First-principles data

Q: What does HSE06 on r2SCAN geometries give for vacancy-mediated Cu diffusion in titanium(III) nitride (No. 225) (on the Ti sublattice, in a pair with one Ti vacancy) (remark: not checked against measurements; a hybrid on so coarse a k-mesh is unreliable in a metal; activation energies built on it missed their lab check)?
A: The migration barrier in all three dimensions is 2.96 eV.

Task: estimate the RPBE result for Si vacancy in ScSi (Cmcm) (remark: the same calculation in r2SCAN missed its lab check on diffusion in compounds).
Answer: Em along c 0.60 eV and activation enthalpy for diffusion parallel to c, ΔHf + ΔHm, at stoichiometry and 300 °C 2.54 eV

Q: What does HSE06 on r2SCAN geometries give for Al_i migration in hafnium(III) nitride (No. 225) (remark: not checked against measurements; a hybrid on so coarse a k-mesh is unreliable in a metal)?
A: The migration barrier in all three dimensions is 2.67 eV.

Task: estimate the PBEsol result for Zr_i in zirconium trialuminide (No. 139) (tetragonal D0₂₃ phase, Pearson symbol tI16) (remark: the same calculation in r2SCAN missed its lab check on diffusion in compounds; its lowest form is Zr on Al's site plus Al interstitial; a lower path may exist).
Answer: Em along c 4.12 eV, activation enthalpy for diffusion parallel to c, ΔHf + ΔHm, at stoichiometry and 300 °C 7.87 eV and saddle-point energy relative to the unreconstructed defect, along c 3.94 eV

Q: What does r2SCAN give for Al-vacancy-assisted migration of Al-site Y in aluminium nitride (path: the lowest for long-range travel within one plane, charge -3) (remark: not checked against measurements)?
A: The diffusion barrier is 2.85 eV.

Task: estimate the r2SCAN result for Ti-vacancy-assisted migration of Ti-site W in anatase titanium(IV) oxide (No. 141) (path: the lowest for long-range travel along one line, charge -2) (remark: not checked against measurements).
Answer: diffusion barrier 2.73 eV, pressure derivative of the migration barrier, dE_m/dP 2.0 Å3, slope of migration energy vs. tensile biaxial strain in the (001) plane 234 meV/%, lowest (signed) strain coefficient of the migration energy among orientations, under uniaxial tension along [100] 69 meV/% and maximum strain derivative of the migration barrier over orientations, uniaxial stress along [100] (tensile strain positive) 120 meV/%

Task: estimate the RPBE result for the Al adatom on Al/Pt-terminated fluorite PtAl2(110) (non-reconstructed surface) (remark: the same calculation in r2SCAN missed its lab check on pure metals' adatoms; this ideal face wouldn't be stable in equilibrium).
Answer: migration energy Em for motion along [-110] 0.76 eV and migration energy perpendicular to [-110] 1.44 eV

Q: What does PBEsol on r2SCAN geometries give for Al_i migration in Ta4N5 (No. 87) (remark: not checked against measurements)?
A: The migration barrier Em (∥ [001]) is 5.14 eV, the Em (3D), upper bound is 5.33 eV and the formation energy of the highest transition state for Al migration, referenced to bulk Al is 5.37 eV.

Task: estimate the RPBE result for the Ru-site vacancy at the Al/Ru-terminated surface of the CsCl-type RuAl(110) slab (non-reconstructed surface) (remark: the same calculation in r2SCAN missed its lab check on pure metals' adatoms; uses lower magnetic states in which it wasn't relaxed).
Answer: migration energy Em for motion along [001] 1.60 eV, Arrhenius activation energy for diffusion (formation + migration) in direction [001], stoichiometric material at 300 °C 2.04 eV, migration energy perpendicular to [001] 1.66 eV and total activation energy of diffusion (E_form + E_mig), direction perpendicular to [001], stoichiometric crystal at 300 °C 2.09 eV

Task: estimate the r2SCAN result for P_i migration in beta-carborundum (path: the lowest for long-range travel, charge +1) (remark: a change of spin could lower the barrier; not checked against measurements).
Answer: diffusion barrier 2.42 eV

Task: estimate the PBEsol on r2SCAN geometries result for vacancy-mediated Cu diffusion in molybdenum monocarbide (No. 187) (on the Mo sublattice, in a pair with one Mo vacancy) (remark: not checked against measurements; activation energies built on it missed their lab check).
Answer: barrier to migration parallel to the (001) plane 2.93 eV, Em (3D), upper bound 3.61 eV and energy of the highest solute–vacancy exchange transition state above the lowest-energy solute–vacancy pair 1.65 eV

Task: estimate the r2SCAN result for Al_i migration in columbium carbide (No. 225) (remark: not checked against measurements).
Answer: migration barrier in all three dimensions 2.49 eV and formation energy of the highest transition state for Al migration, referenced to bulk Al 9.24 eV